Simulation summary

HSE06 on r²SCAN geometries predicts that Te on Si's site at the Frank partial of interstitial type in Si (Fd-3m) (Burgers vector 1/3⟨111⟩, line along ⟨110⟩, fault plane (111), core structure: 5/7 ring, with every atom fourfold, one defect per 15.4 Å of line) (remark: the same calculation in r2SCAN missed its lab check) has a defect–dislocation binding energy at EF = EV + 0.19 eV, positive for attraction of 0.55 eV and a defect–dislocation binding energy at EF = EV + 0.8 eV, positive for attraction of 1.24 eV. r2SCAN gives interstitial H at the Si-core 90° Lomer dislocation in SiC (silicon carbide) (F-43m) (Burgers vector 1/2⟨110⟩, line along ⟨110⟩, glide plane (001), core structure: 5/7 ring, one defect per 12.3 Å of line) (remark: this method missed its lab check in Si; the crystal between the cell's cores is strongly sheared) a defect–dislocation binding energy at EF = EV + 0.34 eV, positive for attraction of 2.23 eV and a defect–dislocation binding energy at EF = EV + 1.66 eV, positive for attraction of 1.73 eV. r2SCAN gives the Ga vacancy at the As core of the 30° Shockley partial in GaAs (F-43m) (Burgers vector 1/6⟨112⟩, line along ⟨110⟩, glide plane (111), core structure: glide set, with its core atoms paired along the line, one defect per 16.0 Å of line) (remark: this method missed its lab check in Si; includes the potential of a charged line, which depends on the cell) a defect–dislocation binding energy at EF = EV + 0.1 eV, positive for attraction of 1.24 eV and a defect–dislocation binding energy at EF = EV + 0.65 eV, positive for attraction of 1.07 eV. r²SCAN on PBEsol geometries gives Cr on Mo's site at the 1/2⟨111⟩ edge dislocation in Mo (Im-3m) (Burgers vector 1/2⟨111⟩, line along ⟨112⟩, glide plane (110), one defect per 7.7 Å of line) (remark: this method missed its lab check in other metals) a defect–dislocation binding energy, positive for attraction of 0.72 eV. r2SCAN predicts that substitutional In on the Ga site at a pure-edge threading dislocation (b = a) in GaN (gallium nitride) (P63mc) (Burgers vector 1/3⟨11-20⟩, line along [0001], glide plane (1-100), core structure: 5/7 ring, one defect per 10.4 Å of line) (remark: this method missed its lab check in Si; the core itself may hold these carriers) has a defect–dislocation binding energy at EF = EV + 1.14 eV, positive for attraction of 0.97 eV and a defect–dislocation binding energy at EF = EV + 1.99 eV, positive for attraction of 1.10 eV.